Computed values

## SrCaMg4BiSb3 (space group P3m1)
r2SCAN with the gap of HSE06, with independent particles results
film's extinction coefficient k at 365 nm: 2.47
film's refractive index n at 365 nm: 4.01